First-principles data

Compound	Case	Theory	Remark	Bulk in-plane stress parallel to the 4.98 Å cell axis at the film's strain (negative if compressive) [GPa]	σyy of the identically strained bulk (in-plane y ⊥ 4.98 Å lattice vector, tensile > 0) [GPa]	Absolute in-plane shear stress of the equally strained bulk along the 4.98 Å lattice vector [GPa]	Surface stress f along the 4.98 Å cell axis (f > 0 for tension) [N/m]	Surface stress f⊥ (perpendicular to the 4.98 Å cell edge, positive for tension) [N/m]	Shear surface stress abs(f12) (axis 1 along the 4.98 Å lattice vector) [N/m]
unsupported 6-cation-layer ZrO₂ (010) slab cleaved from the monoclinic P21/c phase	under -3% biaxial strain, clean surfaces	r2SCAN+rVV10	not checked against measurements	-8.19	-7.41	2.89	-1.58	0.24	0.58